Crystal	Space group	System	Theory	Remark	Result
elementary step Rh(CH₂CHCH₂)₃* → Rh(CH₂CHCH₂)₂* + CH₂CHCH₂* over Rh(111) in the presence of 7.6 preadsorbed CO species per nm²	-	1.57 nm² cell	harmonic transition-state theory on rev-vdW-DF2	this method missed its lab check on clean surfaces' barriers; an adsorbed state may be short-lived; the path may rise further; only an estimate, as no saddle converged; may be too fast, as any rise to the separated fragments isn't counted	log10 of the forward rate constant in s⁻¹ (200 °C) 9.4; log10 of the forward rate constant in s⁻¹ (300 °C) 9.9; log10 of the forward rate constant in s⁻¹ (400 °C) 10.3
monolayer PtS2 on a polar monolayer of CuBiP2S6	-	√3×√3 on 1×1 cells, rotated by 30°, the polar layer strained to fit, the polar layer's dipole away from PtS2, which lies on its side without the Cu	r2SCAN+rVV10	not checked against measurements	interlayer binding energy 17.37 meV/Å²; interlayer spacing between the facing atomic planes 3.090 Å; electrostatic potential step (vacuum above minus below) -0.448 V; electron transfer from the polar layer to PtS2 5.61 ×10¹² cm⁻²
the gas-phase dissociative electron attachment e⁻ + Ti(NHtBu)(OMe)3 → Ti(OMe)3 + NHtBu⁻	-	-	ωB97M-V//ωB97X-D3(BJ)	not checked against measurements	thermochemical threshold energy at 0 K 2.41 eV
elementary step CH₃CH₂OH(ad) → CH₂CH₂OH(ad) + H(ad) on acac-modified Ru(0001) (ligand density 2.5 nm⁻²)	-	1.59 nm² cell, acac: acetylacetonate	optB88-vdW//rev-vdW-DF2	the same calculation in rev-vdW-DF2 missed its lab check on clean surfaces' barriers; any barrier to entering the layer is left out	energy of the transition state relative to the gas-phase reactant -0.21 eV
hydroxylated α-cristobalite SiO₂(101) (single silanols, 4.9 OH/nm²)	-	those unreacted O-H bonds that were held in place (4 per cell) around the step Ge-O-H* + Hf(NMe2)4 → Ge-O-Hf(NMe2)3* + HNMe2 (earlier: GeCl4 binds at O-H and loses Cl as HCl, then H2O replaces the grafted group's Cl with OH, releasing HCl (three times)), 1.6 nm² cell	finite-field PBEsol	not checked against measurements; each bond is taken as a local mode	summed infrared intensity of their stretches (before the step, field normal to the surface) 33 km/mol
amorphous gallium-zinc oxide (1:1 Ga:Zn)	-	Ga atom (bonded to 4 O; 3.84 Å from the defect) at interstitial H (charge -1; as H on metal; nearest metals Zn at 1.6 Å, Zn at 2.2 Å, Zn at 2.4 Å, Zn at 2.8 Å and Ga at 2.8 Å)	r2SCAN meta-GGA	such values missed their lab check; a learned potential made the glass; usually not the lowest form at this charge; includes a lasting rearrangement of the glass	quadrupole coupling C_Q of ⁷¹Ga -10.5 MHz; field-gradient asymmetry η 0.47
SiCl₂CH₂CHCH₂(ads) → SiClCH₂CHCH₂(ads) + Cl(ads) on NiSi(010) (Ni/Si termination, b < a < c)	-	-	harmonic transition-state theory on optB88-vdW//rev-vdW-DF2	the same calculation in rev-vdW-DF2 missed its lab check on barriers	log10 of the forward rate constant in s⁻¹ (200 °C) 9.5; log10 of the forward rate constant in s⁻¹ (300 °C) 10.1; log10 of the forward rate constant in s⁻¹ (400 °C) 10.5; log10 of the backward rate constant in s⁻¹ (300 °C, per site at unit coverages) 8.5
gaseous MoH(Si(OH)3)Cp2	-	-	ωB97X-D3(BJ)	-	dipole moment 1.68 D
4H-carborundum	P6₃mc, #186	chlorine-on-carbon substitution (Cl_{C}), 4H polytype, hexagonal (h) C site, charge -1, no free-carrier scattering, averaged over directions	r2SCAN + T-matrix and Boltzmann transport	this method missed its lab check on dopants that give free carriers; the defect's scattering is probably a little low	lattice thermal conductivity at 300 K (1e17 defects/cm³) 428 W/(m K); lattice thermal conductivity at 300 K (1e18 defects/cm³) 418 W/(m K); lattice thermal conductivity at 300 K (1e19 defects/cm³) 356 W/(m K); lattice thermal conductivity at 300 K (1e20 defects/cm³) 215 W/(m K); lattice thermal conductivity at 300 K (1e21 defects/cm³) 103 W/(m K)
chlorine incorporated in place of oxygen in an amorphous In-Zn-O network (In-to-Zn ratio of 1 to 5)	-	at an O site originally bonded to In at 2.04 Å, In at 2.08 Å, In at 2.13 Å	r2SCAN meta-GGA	a learned potential made the glass; not checked against measurements; one site in one model; the ion has left its site, so it's more like an interstitial near a neutral vacancy; in a larger cell the conduction band may take its electrons	transition level below conduction band (+1/-1) -0.70 eV
amorphous indium-zinc oxide (1:1 In:Zn)	-	In atom (bonded to 5 O; 3.79 Å from the defect) at interstitial H (charge -1; as H on metal; nearest metals Zn at 1.6 Å, In at 2.0 Å, Zn at 2.4 Å, Zn at 2.7 Å and Zn at 3.1 Å)	LAK on r2SCAN geometries	such values missed their lab check, which had only other elements; a learned potential made the glass; usually not the lowest form at this charge; includes a lasting rearrangement of the glass	quadrupole coupling C_Q of ¹¹⁵In 174 MHz
tetragonal SrTiO3	I4/mcm	Zn on Ti's site, charge -1, spin 1/2, about C1 symmetry, nucleus: O with 2 Ti at 1.98 to 2.10 Å and 3 Sr at 2.70 to 2.80 Å, 2.34 Å from the atom with the most spin	HSE06 hybrid DFT	this charge is never the stable one; some of the distortion may be the host's own	principal ¹⁷O hyperfine value (smallest in size) 16.5 MHz; principal ¹⁷O hyperfine value (middle in size) 17.4 MHz; principal ¹⁷O hyperfine value (largest in size) -180 MHz; core-polarization part of the isotropic ¹⁷O hyperfine coupling 57.3 MHz
zinc telluride (ZnTe)	F4̄3m, #216	interstitial H at the core of the 30° Shockley partial dislocation with Te core atoms, Burgers vector 1/6⟨112⟩, line along ⟨110⟩, glide plane (111), lowest core structure found, one defect per 17.3 Å of line	r2SCAN meta-GGA	not checked against measurements	transition level above the bulk valence band (+1/-1, in the bulk) 0.82 eV
substitutional carbon (C_O) with additional hydrogen near the a-HfO₂/a-InGa₃Zn₂O₈ heterointerface	-	0.1 Å into the amorphous HfO2 from interface 1	TASK	one site in one model; the glass itself may hold the carrier; includes a wider rearrangement of the stack; its depth differs with its charge; the same calculation in HSE06 missed its lab check	transition level above valence band of amorphous InGa3Zn2O8 (+5/+1) 2.55 eV
intermetallic Al₃Ir	P6₃/mmc, #194	suspended (101̄0)-oriented film, 1.2 nm in thickness,, 10 atomic layers, both faces Al-terminated, 300 K, current along [0001]	PBEsol on rescaled r2SCAN geometries	not checked against measurements; partly reconstructed from the ideal cut	ballistic conductance per width (Fermi level shifted by -0.2 eV) 3.09 G₀/nm; ballistic conductance per width (Fermi level shifted by -0.1 eV) 2.70 G₀/nm; ballistic conductance per width (Fermi level shifted by +0.1 eV) 3.41 G₀/nm; ballistic conductance per width (Fermi level shifted by +0.2 eV) 3.81 G₀/nm
beta-gallium sesquioxide	-	rhodium-on-gallium substitution (Rh_{Ga}), charge +1, spin 1/2, on the Ga site with 6 O at a mean 2.00 Å, about Cs symmetry, nucleus: Ga with 4 O at 1.82 to 1.88 Å, 3.36 Å from the atom with the most spin, mean of 2 alike	HSE06 hybrid DFT	the isotropic part lacks core polarization	isotropic ⁶⁹Ga hyperfine coupling a -18.0 MHz; axial ⁶⁹Ga hyperfine coupling b (A∥ = a + 2b) -0.43 MHz
fluorinated monoclinic ZrO2(001), with 7.5 bridging F per nm², after replacing 0.9 O per nm² by 2 F each	-	reaction O(surface) + 2 HF(g) → 2 F(surface) + H2O(g), 1.07 nm² cell	r2SCAN+rVV10	not checked against measurements; a rebuilt layer, which a real surface needn't reach	mean reaction energy (from zero up to this coverage) -1.88 eV
hexagonal gallium mononitride	-	iron-scandium pair (Fe_{Ga}–Sc_{Ga}), charge 0, spin 5/2, about C1 symmetry, nucleus: Ga with 4 N at 1.94 to 1.95 Å, 3.21 Å from the atom with the most spin	HSE06 hybrid DFT	-	net spin on the atom (in its Voronoi cell) 0.009 electrons; net s spin on the atom (in its PAW sphere) 0.002 electrons; net p spin on the atom (in its PAW sphere) 0.005 electrons; net d spin on the atom (in its PAW sphere) 0.003 electrons
N₂H₄(ads) → NH₂NH(ads) + H(ads) on the Ir(100) surface	-	-	RPBE//rev-vdW-DF2	not checked against measurements	reaction energy (each species adsorbed separately) -0.25 eV
F out-diffusion at Si-terminated PtSi(011)	-	axes b < a < c, 1.3 F atoms/nm², from its most stable site 2.37 to 4.73 Å deep to that up to 2.37 Å deep	rev-vdW-DF2	not checked against measurements	overall barrier (without zero-point energy) 1.11 eV; zero-point correction to the barrier -0.02 eV; rate prefactor (300 °C) 5.7e+12 s⁻¹
As vacancy near the pseudomorphic In₀.₅Al₀.₅As/In₀.₅Ga₀.₅As(001) interface	-	2.2 Å into the In0.5Al0.5As from interface 1, at a site bonded to 2 Al + 2 In, Fermi level at the VBM of In0.5Ga0.5As, against grey As	r2SCAN meta-GGA	one site in one model; includes a wider rearrangement of the stack; not checked against measurements	formation energy (charge -2) 4.84 eV
GaSe-prototype InS (one layer) over a polar α-In₂Se₃-prototype Ga₂Se₃ monolayer	-	1×1 on 1×1 cells, the polar layer strained to fit, the polar layer's dipole towards GaSe-type InS, which lies on its fourfold side	rev-vdW-DF2 with spin-orbit coupling	not checked against measurements	valence band maximum relative to the vacuum above (at 0.33 of the way from Γ to M) -5.317 eV; share of the valence band maximum on layer 1 from the bottom 100 %; share of the valence band maximum on layer 2 from the bottom 0.00 %; conduction band minimum relative to the vacuum above (at Γ) -4.918 eV; share of the conduction band minimum on layer 1 from the bottom 32 %; share of the conduction band minimum on layer 2 from the bottom 68 %
aqueous reaction HF + H16GeO2Si9 (SMILES O[Si]1(O)[SiH]2[SiH2][SiH]3[SiH2][SiH]([SiH2]2)[SiH2][GeH]1[SiH2]3) → H17FGeO2Si9 (SMILES O[Si](O)(F)[SiH]1[SiH2][SiH]2[SiH2][GeH2][SiH2][SiH]([SiH2]2)[SiH2]1)	-	undissociated molecules at 1 mol/L in pure water, no explicit solvent	r2SCAN-D4/SMD//B3LYP-D4	checked against only a few measurements; the continuum hydrates HF too weakly	Gibbs energy of reaction at 25 °C -97.2 kJ/mol
O_i defect in amorphous In-Ga oxide, cation ratio In:Ga = 1:1	-	at a site where it rests at charge 0 as a peroxide ion, with O bonded to In at 2.26 Å, In at 2.31 Å, In at 2.41 Å, and O bonded to In at 2.16 Å, In at 2.30 Å	HISS	a learned potential made the glass; not checked against measurements, and a related check on crystals missed; a single hole may be bound too weakly; one site in one model; a lower form of another sort isn't counted	effective correlation energy U -1.32 eV
gas-phase protolysis NbCp(CO)4 + HI → NbI(CO)4 + CpH	-	-	transition-state theory with Eckart tunneling on PW6B95-D3(BJ)//ωB97X-D3(BJ)	the same calculation in ωB97M-V missed its lab check on rates	log10 of the rate constant in cm³ molecule⁻¹ s⁻¹ (100 °C, high-pressure limit) -30.9; log10 of the rate constant in cm³ molecule⁻¹ s⁻¹ (200 °C, high-pressure limit) -27.4; log10 of the rate constant in cm³ molecule⁻¹ s⁻¹ (300 °C, high-pressure limit) -25.0; log10 of the rate constant in cm³ molecule⁻¹ s⁻¹ (400 °C, high-pressure limit) -23.4
SiH₃SiH₂SiH₂* fragmentation step giving SiH₂SiH₂* + SiH₃* on a CoSi₂(110) slab with an Co/Si mixed termination	-	-	harmonic transition-state theory on rev-vdW-DF2	this method missed its lab check on barriers; a bond is so stretched that an adsorbate may be little more than its pieces; the barrier may be far too high, as the path may not begin at the reactant's lowest pose; no saddle, as the path falls straight to the products	log10 of the forward rate constant in s⁻¹ (200 °C) 7.1; log10 of the forward rate constant in s⁻¹ (300 °C) 8.0; log10 of the forward rate constant in s⁻¹ (400 °C) 8.7
Si-substituted Al dangling bond (three N back-bonds) near the Si₃N₄/polar Al₀.₂₅Ga₀.₇₅N interface	-	0.7 Å into the Al0.25Ga0.75N from interface 1, the metal face, (0001), of Al0.25Ga0.75N against Si3N4	TASK	one site in one model; the same calculation in HSE06 missed its lab check	transition level above valence band of Al0.25Ga0.75N (+1/0) 2.30 eV
polar orthorhombic (Pca21) HfO2 with La on 6.25% of the cation sites and compensating vacancies on 1.56% of the O sites	-	(001) film at +2% biaxial strain, one quasi-random Hf30La2O63 cell, uniform polarization reversal with oxygen crossing the cation planes, through Pbcm	HSE06 on r2SCAN+rVV10 geometries	-	calculated band gap (at the transition state) 4.8 eV
reaction NiCp(NO)* → Ni(Cp)* + NO* on Si-terminated NiSi2(111) precovered with 5.2 I per nm²	-	1.15 nm² cell	r2SCAN+rVV10//rev-vdW-DF2	the same calculation in rev-vdW-DF2 missed its lab check on clean surfaces' barriers; it binds differently on the clean surface	energy of the transition state less that on the clean surface, both relative to the gas 0.85 eV
bixbyite diindium trioxide	-	molybdenum-vacancy pair (Mo_{In}–Va_{In}), on the In site with 6 O neighbours at a mean 2.18 Å and the In site with 6 O neighbours at a mean 2.19 Å, net spin 1 μB at charge +1 and 0 μB at charge 0	HSE06 + one-dimensional multiphonon theory	one charge is never the lowest (negative U); the carrier changes its orbital on the way; other routes probably dominate; such values missed their lab check badly, and real capture can be far faster	direct multiphonon capture cross-section at 300 K (electron capture at charge +1) 8.8e-15 cm²; direct multiphonon capture cross-section at 150 K (electron capture at charge +1) 1e-14 cm²; direct multiphonon capture cross-section at 450 K (electron capture at charge +1) 7.8e-15 cm²; direct multiphonon capture coefficient at 300 K (electron capture at charge +1) 2.2e-07 cm³/s; activation energy of the capture cross-section near 300 K (electron capture at charge +1) -0.01 eV
clean Si0.75Ge0.25(001)-2×1, strained to the lattice of Si (−1.0%)	-	reaction Bi (adatom) + Si (top layer) → Bi (top layer) + Si (adatom) (an adatom's exchange into the top layer), 2.36 nm² cell	r2SCAN+rVV10	one random arrangement of the alloy	zero-point correction to the activation barrier -0.03 eV; zero-point correction to the reaction energy -0.01 eV
InSb (110) surface, otherwise clean	-	reaction H2(g) + Cl* → H* + HCl(g) (exchange with a surface group; the molecule's H atom bonds to the surface group's Cl atom, and the rest of the molecule stays on the surface) at a surface In atom, a neighbouring Sb bears H, 1.80 nm² cell	ωB97M-V//r2SCAN+rVV10	not checked against measurements	adsorption energy before reaction (negative if bound) -0.13 eV; reaction energy (from the separated reactants to the separated products) 1.23 eV; reaction energy (from the separated reactants to the adsorbed products, before desorption) 0.77 eV; desorption energy of the gaseous product 0.46 eV